DFT results

With DFT (r2SCAN), we obtain for Ca6Sb2ON [Fm-3m] an interband ε2 (0.5 eV) of 10, an interband ε2 (0.75 eV) of 7.0, an interband ε2 (1 eV) of 3.5, an interband ε2 (1.25 eV) of 2.4, an interband ε2 (1.5 eV) of 2.0 and an interband ε2 (2 eV) of 1.4.
Calculations on CePr5N6 [C2/m] with DFT (r2SCAN) yield an energy of formation of -1.55 eV/atom.
With r²SCAN+U, we obtain for Sr2CrF8 [C2/m] an energy above hull of 17 meV/atom and a density of 3.85 g/cm³.
Calculations on Pt2Pd2Ca2P3 [I-4m2, No. 119] with DFT (r2SCAN) yield an elastic constant (C11) of 188 GPa, an elastic constant (C12) of 88.1 GPa, an elastic constant (C13) of 94.2 GPa, an elastic constant (C33) of 219 GPa, an elastic constant (C44) of 38.9 GPa and an elastic constant (C66) of 37.1 GPa.
With DFT (r2SCAN), we obtain for RbAmW2O8 [C2/c] a sizes of spin moments (with spin-orbit coupling, Am) of 5.24 μB.
With DFT (r2SCAN), we obtain for Rh6RuNi5 [Cmmm, No. 65] an energy of formation of 0.05 eV/atom.
Calculations on P2S7 [P-1, No. 2] with r²SCAN+rVV10 yield a bulk over shear modulus of 1.46, a longitudinal sound speed of 3.35 km/s, a transverse sound speed of 2.00 km/s, a mean sound speed of 2.22 km/s, a Debye temperature of 229 K and a minimum lattice thermal conductivity of 0.49 W/(m K).
With r²SCAN+rVV10, we obtain for AgYRaS3 [C2/m, No. 12] a nearest neighbours (Ag–S) of 2.60 Å, a nearest neighbours (Y–S) of 2.75 Å and a nearest neighbours (Ra–S) of 3.11 Å.
Calculations on Al7AuSr2 [P-4m2, No. 115] with DFT (r2SCAN) yield a field gradient Vzz (Sr) of 1.24 ×10²¹ V/m², a field gradient's asymmetry (Sr) of 0.56, a quadrupole coupling size (Sr) of 9.17 MHz and a highest NQR line (Sr) of 1.49 MHz.
Calculations on inverse Heusler CoMn2Si with DFT (r2SCAN) yield a bulk modulus of 168 GPa.
With DFT (r2SCAN), we obtain for Au2Ca6N3Cl [P-3m1, No. 164] a field gradient Vzz (Cl) of 2.73 ×10²¹ V/m², a field gradient's asymmetry (Cl) of 0.00, a quadrupole coupling size (Cl) of 5.39 MHz and a highest NQR line (Cl) of 2.70 MHz.
With DFT (r2SCAN), we obtain for InNaGe [F-43m, No. 216] a mean Bader charge (Na) of 0.81 e, a mean Bader charge (In) of 0.20 e and a mean Bader charge (Ge) of -1.01 e.